Simulation summary

At the optB86b-vdW level, PdIn4Br4 (P-43m) shows a heat of formation of -0.5 eV/atom.